| compound | case | functional | remark | result |
|---|---|---|---|---|
| Si(100) 2×1 with both atoms of every dimer bearing one F | etch step (*Si)2(*SiF)SiF + HF(g) → (*Si)(*SiF)SiF2 + *SiH (HF breaking the Si-Si back bond), cell area 1.18 nm² | transition-state theory on RPBE//r2SCAN+rVV10 | r2SCAN+rVV10 missed its lab check on barriers | log10 of the rate of crossing the barrier in s⁻¹ (from the gas at 1 Torr, per free site, 25 °C) -22.1; log10 of the rate of crossing the barrier in s⁻¹ (from the gas at 1 Torr, per free site, 250 °C) -11.3; log10 of the rate of crossing the barrier in s⁻¹ (from the gas at 1 Torr, per free site, 600 °C) -5.5 |
| H-covered GaN(000-1) | reaction Ga(CH3)3(g) + H* → Ga(CH3)2* + CH4(g) (exchange with a surface group; the molecule's C atom bonds to the surface group's H atom, and the rest of the molecule stays on the surface) at a surface N atom, H on three top atoms in four, 1.05 nm² cell | transition-state theory on rev-vdW-DF2//r2SCAN+rVV10 | not checked against measurements | log10 of the rate of crossing the barrier in s⁻¹ (from the gas at 1 Torr, per free site, 700 °C) 0.9; log10 of the rate of crossing the barrier in s⁻¹ (from the gas at 1 Torr, per free site, 900 °C) 0.8; log10 of the rate of crossing the barrier in s⁻¹ (from the gas at 1 Torr, per free site, 1100 °C) 0.8; log10 of the rate constant of crossing the barrier in s⁻¹ (from the adsorbed state, 700 °C) 7.5; log10 of the rate constant of crossing the barrier in s⁻¹ (from the adsorbed state, 900 °C) 8.6; log10 of the rate constant of crossing the barrier in s⁻¹ (from the adsorbed state, 1100 °C) 9.4 |
| hydroxylated α-quartz SiO2(0001) surface with a geminal silanol density of 9.7 OH/nm² | etch step (*O)2SiF2 + H2O(g) → (*O)SiF2(OH) + *OH (H2O breaking the Si-O back bond), cell area 1.44 nm² | transition-state theory on r2SCAN+rVV10 | this method missed its lab check on barriers | log10 of the rate of crossing the barrier in s⁻¹ (from the gas at 1 Torr, per free site, 250 °C) -4.4; log10 of the rate of crossing the barrier in s⁻¹ (from the gas at 1 Torr, per free site, 600 °C) -1.9; log10 of the rate constant of crossing the barrier in s⁻¹ (from the adsorbed state, 25 °C) -10.2; log10 of the rate constant of crossing the barrier in s⁻¹ (from the adsorbed state, 250 °C) -0.9; log10 of the rate constant of crossing the barrier in s⁻¹ (from the adsorbed state, 600 °C) 4.0 |
| H-covered 4H-SiC(0001) surface with steps one bilayer high | reaction SiH3(g) + H* → SiH4(g) (abstraction by a radical) at a surface C atom at a step's edge, surface supercell of 2.62 nm² | transition-state theory on RPBE//r2SCAN+rVV10 | r2SCAN+rVV10 missed its lab check on barriers; a barrierless path may exist | log10 of the rate of crossing the barrier in s⁻¹ (from the gas at 1 Torr, per free site, 1100 °C) 1.0; log10 of the rate of crossing the barrier in s⁻¹ (from the gas at 1 Torr, per free site, 1350 °C) 1.6; log10 of the rate of crossing the barrier in s⁻¹ (from the gas at 1 Torr, per free site, 1600 °C) 2.0 |
| β-Si3N4(0001) with 6.0 NH2 and 6.0 NH per nm² | etch step (*N)2(*NH)GeF + H2O(g) → (*N)2GeF(OH)···*NH2 (H2O adding across the Ge-N back bond (to *NH); Ge in place of the reacting Si atom), 1.50 nm² cell | transition-state theory on r2SCAN+rVV10 | this method missed its lab check on barriers | log10 of the rate of crossing the barrier in s⁻¹ (from the gas at 1 Torr, per free site, 25 °C) -11.2; log10 of the rate of crossing the barrier in s⁻¹ (from the gas at 1 Torr, per free site, 250 °C) -5.8; log10 of the rate of crossing the barrier in s⁻¹ (from the gas at 1 Torr, per free site, 600 °C) -2.7; log10 of the rate constant of crossing the barrier in s⁻¹ (from the adsorbed state, 25 °C) -8.9; log10 of the rate constant of crossing the barrier in s⁻¹ (from the adsorbed state, 250 °C) -0.4; log10 of the rate constant of crossing the barrier in s⁻¹ (from the adsorbed state, 600 °C) 4.1 |
| (100) face of MgO with no preadsorbed species | etch step Cl2(g) → Cl (on 1 Mg) + Cl (on 1 O) (Cl2 breaking its Cl-Cl bond), in-plane cell area of 1.41 nm² | transition-state theory on HSE06-D3(BJ)//r2SCAN+rVV10 | not checked against measurements; a lower path may exist | log10 of the rate of crossing the barrier in s⁻¹ (from the gas at 1 Torr, per free site, 250 °C) -0.7; log10 of the rate of crossing the barrier in s⁻¹ (from the gas at 1 Torr, per free site, 600 °C) 0.7; log10 of the rate constant of crossing the barrier in s⁻¹ (from the adsorbed state, 25 °C) -3.1; log10 of the rate constant of crossing the barrier in s⁻¹ (from the adsorbed state, 250 °C) 3.6; log10 of the rate constant of crossing the barrier in s⁻¹ (from the adsorbed state, 600 °C) 7.1 |
| Si(001)-2×1 with H background coverage around the reaction site and one Sn atom just beneath that site | reaction SiH2Cl2(g) → SiH2Cl* + Cl* (dissociative adsorption) at the two atoms of one dimer (bare Si and bare Si), surface supercell of 2.36 nm² | transition-state theory on HSE06-D3(BJ)//r2SCAN+rVV10 | r2SCAN+rVV10 missed its lab check on barriers | log10 of the rate of crossing the barrier in s⁻¹ (from the gas at 1 Torr, per free site, 400 °C) 4.5; log10 of the rate of crossing the barrier in s⁻¹ (from the gas at 1 Torr, per free site, 600 °C) 3.8; log10 of the rate of crossing the barrier in s⁻¹ (from the gas at 1 Torr, per free site, 800 °C) 3.4; log10 of the rate of crossing the barrier in s⁻¹ (from the gas at 1 Torr, per free site, 1000 °C) 3.2 |
| otherwise hydrogen-covered germanium (001)-(2×1) surface | reaction SiH4(g) → SiH3* + H* (dissociative adsorption) at the two atoms of one dimer (bare Ge and bare Ge), surface supercell of 2.56 nm² | transition-state theory on HSE06-D3(BJ)//r2SCAN+rVV10 | r2SCAN+rVV10 missed its lab check on barriers | log10 of the rate of crossing the barrier in s⁻¹ (from the gas at 1 Torr, per free site, 300 °C) 1.3; log10 of the rate of crossing the barrier in s⁻¹ (from the gas at 1 Torr, per free site, 400 °C) 1.6; log10 of the rate of crossing the barrier in s⁻¹ (from the gas at 1 Torr, per free site, 500 °C) 1.9; log10 of the rate constant of crossing the barrier in s⁻¹ (from the adsorbed state, 300 °C) 7.0; log10 of the rate constant of crossing the barrier in s⁻¹ (from the adsorbed state, 400 °C) 7.8; log10 of the rate constant of crossing the barrier in s⁻¹ (from the adsorbed state, 500 °C) 8.4 |
| bare GaAs (001) slab with a c(4×4)β surface reconstruction | reaction Si2H6(g) → SiH3* + SiH3* (dissociative adsorption) at the two atoms of one dimer (bare As and bare As), for the centre dimer of a block in a cell of 1.28 nm² | transition-state theory on RPBE//r2SCAN+rVV10 | r2SCAN+rVV10 missed its lab check on barriers | log10 of the rate of crossing the barrier in s⁻¹ (from the gas at 1 Torr, per free site, 400 °C) -13.5; log10 of the rate of crossing the barrier in s⁻¹ (from the gas at 1 Torr, per free site, 550 °C) -10.6; log10 of the rate of crossing the barrier in s⁻¹ (from the gas at 1 Torr, per free site, 700 °C) -8.6 |
| fluorinated β-Ga2O3 (010) surface with an F coverage of 11.6 nm⁻² | ligand transfer F* + AlCl(CH3)2 → CH3* + AlFCl(CH3), which hands CH3 to a top Ga atom (originally bonded to 3 F and 2 O; already with 1 CH3 in place of as many F), cell area 1.37 nm² | transition-state theory on rev-vdW-DF2//r2SCAN+rVV10 | r2SCAN+rVV10 missed its lab check on barriers; a higher saddle may lie on the way; a lower path may exist; the barrier may be largely the molecule's release from another site; the surface is metastable, as it has a lower form | log10 of the rate of crossing the barrier in s⁻¹ (from the gas at 1 Torr, per free site, 350 °C) -2.7; log10 of the rate constant of crossing the barrier in s⁻¹ (from the adsorbed state, 150 °C) -8.6; log10 of the rate constant of crossing the barrier in s⁻¹ (from the adsorbed state, 250 °C) -4.6; log10 of the rate constant of crossing the barrier in s⁻¹ (from the adsorbed state, 350 °C) -2.0 |
| SnF4(001) | ligand transfer F* + SiHCl(CH3)2 → Cl* + SiHF(CH3)2, which hands Cl to a top Sn atom (originally bonded to 6 F), 1.65 nm² cell | transition-state theory on HSE06-D3(BJ)//r2SCAN+rVV10 | r2SCAN+rVV10 missed its lab check on barriers; a higher saddle may lie on the way | log10 of the rate of crossing the barrier in s⁻¹ (from the gas at 1 Torr, per free site, 150 °C) -6.0; log10 of the rate of crossing the barrier in s⁻¹ (from the gas at 1 Torr, per free site, 250 °C) -4.9; log10 of the rate of crossing the barrier in s⁻¹ (from the gas at 1 Torr, per free site, 350 °C) -4.1; log10 of the rate constant of crossing the barrier in s⁻¹ (from the adsorbed state, 150 °C) 4.5; log10 of the rate constant of crossing the barrier in s⁻¹ (from the adsorbed state, 250 °C) 6.1; log10 of the rate constant of crossing the barrier in s⁻¹ (from the adsorbed state, 350 °C) 7.2 |
| Si(110) surface with all other surface sites capped by H | reaction SiH4(g) → SiH3* + H* (dissociative adsorption) at two bonded surface atoms (bare Ge and bare Ge), surface supercell of 1.25 nm² | transition-state theory on HSE06-D3(BJ)//r2SCAN+rVV10 | r2SCAN+rVV10 missed its lab check on barriers | log10 of the rate of crossing the barrier in s⁻¹ (from the gas at 1 Torr, per free site, 400 °C) 0.0; log10 of the rate of crossing the barrier in s⁻¹ (from the gas at 1 Torr, per free site, 600 °C) 0.7; log10 of the rate of crossing the barrier in s⁻¹ (from the gas at 1 Torr, per free site, 800 °C) 1.2; log10 of the rate of crossing the barrier in s⁻¹ (from the gas at 1 Torr, per free site, 1000 °C) 1.5; log10 of the rate constant of crossing the barrier in s⁻¹ (from the adsorbed state, 400 °C) 6.2; log10 of the rate constant of crossing the barrier in s⁻¹ (from the adsorbed state, 600 °C) 7.5 |